Crystal, Case, Method, Remark, Result
low-density non-crystalline InGaZnO4 (mass density 4.75 g/cm³), "H atom (neighbours Ga at 1.55 Å (which has 3 O); nearest O at 2.69 and 2.82 Å) at an O vacancy holding one H (charge -1; as H on metal; the missing O was bonded to 2 In and 1 Ga; nearest metals Ga at 1.7 Å, In at 2.6 Å, Ga at 3.2 Å, Zn at 3.3 Å and In at 3.5 Å)", LAK on r2SCAN geometries, "such values missed their lab check, which had only other elements; a learned potential made the glass; it may ionize in a larger cell; metals trap two of the electrons, and in HSE06 such forms are almost never as stable as charge +1", C_Q (e²qQ/h) of ²H 0.080 MHz; asymmetry parameter of the nuclear quadrupole interaction 0.03
α-quartz SiO2(0001) surface with a geminal silanol density of 9.7 nm⁻², "ordered monolayer of the aminosilane C15H35NOSi (O-H* + R-SiMe2(NMe2) → O-SiMe2R* + HNMe2, R = 11-hydroxyundecyl), 3.25 molecules per nm², 2 per cell", r2SCAN+rVV10 on rev-vdW-DF2 geometries, not checked against measurements, "ΔE_rxn per molecule (vs uncoated surface + gas, negative if favourable) -1.15 eV"